Simulation summary

hybrid DFT (HSE06) run on monoclinic gallium sesquioxide, migration of the N interstitial, path: the lowest for long-range travel along one line, charge +3 (remark: not checked against measurements) finished: migration energy = 0.61 eV
LAK on r2SCAN geometries run on amorphous InGaZnO4 quenched at 270 K/ps, O atom (bonded to 2 In, 1 Ga and 1 Zn; 3.60 Å from the defect) at interstitial H (charge -1; as a hydroxyl; nearest metals Zn at 2.4 Å, Zn at 2.4 Å, In at 2.5 Å, Ga at 2.6 Å and In at 2.6 Å) (remark: such values missed their lab check; a learned potential made the glass; metals trap two of the electrons, and in HSE06 such forms are almost never as stable as charge +1) finished: NQCC C_Q for ¹⁷O = -3.33 MHz
RPBE run on a 2-atom Ir cluster on bare WC(0001), ending in W, unreacted with the surface (remark: the same calculation in r2SCAN+rVV10 missed its lab check) finished: energy of the heaped or upright form less the flat-lying form = 3.92 eV
r2SCAN+rVV10//rev-vdW-DF2 run on the reaction N2* → 2 N* on Al-terminated Al3Ti(110) (remark: not checked against measurements) finished: reaction energy E_rxn, non-interacting separate adsorbates = -2.10 eV
HSE06 on r2SCAN geometries run on a-In–Ga–Zn–O with cation ratio In:Ga:Zn = 2:2:1, Ga atom (bonded to 5 O at 1.87 to 1.96 Å), defect-free quenched configuration #1 (remark: such values missed their lab check; a learned potential made the glass) finished: ⁷¹Ga quadrupole coupling constant (C_Q) = 20.5 MHz
r2SCAN-D4//ωB97X-D3(BJ) run on gas-phase ligand exchange Hf(N(CH3)2)4 + AlH3 → HfH(N(CH3)2)3 + AlH2(N(CH3)2) (remark: not checked against measurements) finished: molar reaction enthalpy Δ_rH at T = 298 K = -7.6 kJ mol⁻¹
PBE0-D3(BJ)//ωB97X-D3(BJ) run on gas-phase electron-impact dissociative ionization e + TiCl2Br2 → TiCl2Br⁺ + Br + 2e (remark: not checked against measurements) finished: thermochemical threshold at 0 K = 12.02 eV
hybrid DFT (HSE06) run on Si dangling bond bonded to two O atoms and one Si atom near the interface between SiO2 and Si(001) in model 2, 0.9 Å into the amorphous SiO2 from interface 1, total charge 0, reaction: Si• + NH3 → Si-NH2 + H (remark: one path at one site in one model; the bonds that change differ from those named; the released atom ends up bonded, not free; not checked against measurements) finished: saddle-point energy relative to the neutral dangling bond and NH3 at infinite separation = 0.79 eV
a collision-limit estimate on ωB97M-V//PBE0-D3(BJ) run on the gas-phase reaction Pt(C2H4)(CO)3 → Pt(CO)3 + C2H4 (remark: not checked against measurements; at the collision or kT/h limit) finished: log10 of the upper limit to the high-pressure-limit rate constant (s⁻¹) at 200 °C = 13.0
DFT (r2SCAN) run on h-boron nitride [P63/mmc], boron–nitrogen divacancy (V_B–V_N), at the experimental lattice parameters, charge state 0 finished: avg. Bader charge (2 N sites, 1.8 Å from defect center) = -1.48 e, avg. Bader charge (2 B sites, 1.8 Å from defect center) = 1.48 e, avg. Bader charge (2 B sites, 2.3 Å from defect center) = 2.18 e, avg. Bader charge (2 N sites, 2.3 Å from defect center) = -2.20 e, avg. Bader charge (2 N sites, 3.2 Å from defect center) = -2.23 e, avg. Bader charge (2 B sites, 3.2 Å from defect center) = 2.21 e
PBE0-D3(BJ) run on the gas-phase reaction ZnHMe → Zn + CH4 (remark: not checked against measurements) finished: ΔH(298 K) of reaction = -34.3 kJ mol⁻¹, reaction entropy at a temperature of 298 K and a pressure of 1 bar = 94 J/(mol K)
PBEsol ΔSCF on r2SCAN+rVV10 geometries run on 0.25 ML O(hcp)/Ru(0001)-(2×2), C atom (bonded to 3 H and Ga; C-Ga 2.03 Å) of intact adsorbed GaMe3, surface coverage 0.99 nm⁻² (remark: its lab check passed, but had no case like this; at best metastable, as a reacted form is lower) finished: C 1s BE (vs. E_F, one-point calibration to experiment) = 282.85 eV
r2SCAN+rVV10 run on α-cristobalite SiO2 cut along the (101) plane and hydroxylated to 4.9 Q³ Si–OH groups per nm², etch step (*O)3Si(OCH3) + H2O(g) → (*O)2Si(OCH3)(OH) + *OH (H2O breaking the Si-O back bond), 1.63 nm² slab model (remark: this method missed its lab check on barriers) finished: E(TS) − E(adsorbed reactants) = 1.81 eV, energy of the transition state with respect to the infinitely separated reactants = 1.08 eV, reverse barrier height = 0.54 eV
ωB97M-V/SMD//B3LYP-D4 with 12 explicit outer waters run on [Pd(OH)4(H2O)2] dissolved in water, octahedrally coordinated, singlet spin state finished: ⟨Σq_IAO⟩ of the outer waters = -0.01 e
PBE0-D3(BJ)//ωB97X-D3(BJ) run on gas-phase dissociative ionization e⁻ + BBr3(NCMe) → BBr3 + MeCN⁺ + 2 e⁻, NCMe: acetonitrile (remark: not checked against measurements) finished: thermochemical threshold at 0 K = 12.34 eV
r2SCAN on r2SCAN+rVV10 geometries run on bare Cu(100), C atom (in C2H6N; bonded to 3 H and N; one of 2 alike) of the adsorbed product of the step SiMe3(NMe2) → SiMe3* + NMe2*, coverage 0.99 per nm² (remark: the product may have lower forms) finished: ground-state QTAIM charge of C = 0.36 e, Bader charge of C with the core hole (hole charge included) = -0.76 e, Bader electrons gained by the adsorbate upon core-hole creation (overestimates the charge transfer) = 0.54
r2SCAN+rVV10 run on AlN (wurtzite), Ca content 8.33% and V content 4.17% of cation sites, fully relaxed Al42Ca4V2N48 supercell, one special quasi-random structure finished: piezoelectrically stiffened longitudinal sound velocity along the c axis = 10.09 km/s
r2SCAN+rVV10 run on amorphous HfO2 with 6.7 OH/nm², reaction [C4H7O2]* + HfCp(NMe2)3 → NMe2* + [C4H7O2]Hf(C5H5)(NMe2)2* (HfCp(NMe2)3 = (cyclopentadienyl)tris(dimethylamido)hafnium) at a full inhibitor layer of butanoic acid (bound by nPrCOOH + OH* → C4H7O2* + H2O; 5.0 per nm²), slab cell with a surface area of 1.19 nm² (remark: not checked against measurements; from a constrained structure, not a true saddle; one patch of a glass that a learned potential made) finished: energy of the transition state with respect to the separated reactants = 3.23 eV, E_TS − E_IS, with the adsorbed state as initial state (IS) = 4.01 eV
ωB97M-V//ωB97X-D3(BJ) run on reaction SiH3⁺(g) → SiH2⁺(g) + H(g) (remark: not checked against measurements) finished: ΔE of dissociation at 0 K = 3.89 eV
PBE0-D3(BJ)//ωB97X-D3(BJ) run on gas-phase dissociative ionization e⁻ + Ta(NtBu)(NH2)3 → Ta(NtBu)(NH2)2 + NH2⁺ + 2 e⁻ (remark: not checked against measurements) finished: thermochemical threshold at 0 K = 15.43 eV
PBEsol on HSE06 geometries run on 4H-carborundum, Ti interstitial (Ti_i), 4H polytype, charge 0, spin 1, about Cs symmetry, nucleus: Si with 4 C at 1.80 to 1.98 Å and 1 Ti at 2.20 Å, 2.2 Å from the atom with the most spin (remark: the ground state is unsure; the isotropic part lacks core polarization) finished: isotropic hyperfine interaction with the ²⁹Si nucleus = 6.56 MHz, silicon-29 dipolar hyperfine coupling constant (A∥ − A_iso)/2 = -0.70 MHz
DD-RSH-CAM run on ordered Ga0.125Al0.875N [Cm], Bi atom occupying a Ga lattice site (Bi_Ga), ordered phase of the alloy finished: FWHM at 300 K of the luminescence from hole capture by a centre of charge 0 = 0.57 eV
LDA on rescaled PBEsol geometries run on platinum (Pt) [Fm-3m], (557) surface plane, miscut from (111), without reconstruction (remark: not checked against measurements) finished: E_surf = 2.1 J/m² [measured: Pt (Fm-3m): mean surface energy = 2.28 J/m² (polycrystal)]
rev-vdW-DF2 run on the reaction Al(C2H5)3* → Al(C2H5)2* + C2H5* on Al-terminated θ-CuAl2(001) (remark: this method puts whole depositions too far uphill) finished: reaction energy E_rxn, non-interacting separate adsorbates = -0.16 eV
HSE06-D3//r2SCAN+rVV10 run on HBr/anatase TiO2(101) adsorption system with a bare substrate, molecular adsorption, coverage 0.86 nm⁻² (remark: not checked against measurements; at best metastable, as a reacted form is lower in r2SCAN+rVV10) finished: adsorption energy E_ads (negative = exothermic) = -0.48 eV
DFT (PBEsol) run on Al [Fm-3m], Zn migration by the vacancy mechanism, path: the lowest for long-range travel, on Al's site, paired with a vacancy of Al (remark: a rival form or path lies close; this method missed its lab check) finished: migration energy E_m at ΔV/V_0 = -1.5% (hydrostatic) = 0.583 eV, migration energy E_m at ΔV/V_0 = +1.5% (hydrostatic) = 0.539 eV, migration energy at -2% biaxial strain in the (111) plane for the most favorable orientation = 0.565 eV, migration energy at +2% biaxial strain in the (111) plane for the most favorable orientation = 0.504 eV, diffusion barrier for the most favourable orientation under uniaxial [100] loading, strain -1% = 0.552 eV, diffusion barrier for the most favourable orientation under uniaxial [100] loading, strain +1% = 0.524 eV
DFT (r2SCAN) run on NiSi [Pnma], free-standing 0.77 nm thick (100) film, 12 atomic layers, both faces Si-terminated and cut 0.87 Å above the next Ni layer, with 5.4 O atoms/nm² adsorbed in an ordered layer on the top face finished: vertical distance of oxygen above the slab's uppermost atom = 0.76 Å, d_min(O_ads–Si) = 1.59 Å, d_min(O_ads–Ni) = 1.92 Å
DFT (LDA) run on orthorhombic Pca2₁ HfO2 with Ce on 6.25% of cation sites, the dopants ordered in consecutive neighbouring cation planes perpendicular to the polar phase's b axis, no external stress, supercell composition Hf30Ce2O64 (remark: not checked against measurements) finished: direction-averaged optical permittivity = 5.34
r2SCAN + a Boltzmann size-effect model run on Mo3B2 [P4/mbm], (100) top surface, current in that plane and perpendicular to [001], single crystal with fully diffuse surfaces (remark: not checked against measurements; its bulk resistivity comes from a calculation that missed its lab check) finished: resistivity of a 5 nm wide square wire at 295 K = 35.3 μΩ cm, resistivity of a 10 nm wide square wire at 295 K = 26.8 μΩ cm, resistivity of a 20 nm wide square wire at 295 K = 22.7 μΩ cm
LAK run on SrMg [Pm-3m], r2SCAN structure finished: resistivity–mean free path product, constant-λ approximation = 13.9 ×10⁻¹⁶ Ω m²
scalar-relativistic r2SCAN run on an isolated pair of neutral Cr and I atoms, lowest electronic state found, spin-unrestricted finished: net unpaired electron count at an internuclear distance of 0.3 Å = 1, net unpaired electron count at an internuclear distance of 0.45 Å = 3, net unpaired electron count at an internuclear distance of 0.5 Å = 3, net unpaired electron count at an internuclear distance of 0.6 Å = 3, net unpaired electron count at an internuclear distance of 0.7 Å = 3, net unpaired electron count at an internuclear distance of 0.8 Å = 1
transition-state theory on ωB97M-V//r2SCAN+rVV10 run on amorphous Si3N4 with 4.3 NH2 and 4.3 NH per nm², reaction N-H* + SiH3(NSi2H6) → N-SiH2(NSi2H6)* + H2, 1.16 nm² cell, gas at 10 Pa (remark: not checked against measurements; its edge-sharing tetrahedra may be unusually reactive; one patch of a glass that a learned potential made; the slab has a lower form; with estimated vibrations) finished: E_a,des of the gaseous product at 250 °C (Arrhenius) = 0.01 eV, decadic logarithm of the rate constant for release of the gaseous product from the surface in s⁻¹ at 250 °C = 12.5